Simulation summary

With HISS, we obtain for SnPtSe4 [P-3m1] a D(E) averaged from about 0.4 eV below to about 0.4 eV above E_F of 0.080 states/eV per atom.
With PBEsol, we obtain for SrRh2O6 [P-31m] an a-axis lattice constant of 5.198 Å and a c of 5.154 Å.